DFT results

At the r²SCAN+U level, NpO(SO4) (C2/c) shows an average Bader volume of Np of 17.6 Å³, an average Bader volume of S of 3.5 Å³ and an average Bader volume of O of 18.0 Å³.

At the DFT (r2SCAN) level, NiIr (C2/m) shows a Fermi-level density of states g(EF) in the presence of SOC of 1.06 per eV per atom and a SOC-corrected cohesive energy of 5.46 eV/atom.

At the hybrid DFT (HSE06) level, C4H8CdO6 (P21/c) shows a theoretical minimum vertical gap between the valence and conduction bands of 6.33 eV and a theoretical electronic band gap Eg with SOC included of 6.33 eV.

According to DFT (r2SCAN), Ta3Fe (P4/mmm) has an average Bader volume of Ta of 16.8 Å³ and an average Bader volume of Fe of 14.8 Å³.

At the DFT (r2SCAN) level, Cu3POSe3 (Cm) shows an occupation n_4p per Se atom of 4.6 and an occupied Se 4p band center relative to the valence band maximum of -4.29 eV.

At the r²SCAN+rVV10 level, FeZr6Br14 (Cmce) shows a bulk-to-shear modulus ratio of 1.54, a longitudinal sound velocity vL of 3.10 km/s, a transverse speed of sound of 1.83 km/s, an average sound velocity of 2.03 km/s, a ΘD of 196 K and a lower limit of lattice thermal conductivity of 0.40 W/m·K.

At the hybrid DFT (HSE06) level, K6I5Br (C2/m) shows a theoretical energy band gap of 5.02 eV.

At the r²SCAN shifted to the HSE06 gap level, EuAsO2I (P21/m) shows a principal refractive index at 589 nm (axis inclined 6° to c) of 2.20, a refractive index (589 nm, nearly ⊥ bc plane) of 2.29 and a refractive index along the b axis at 589 nm of 2.38.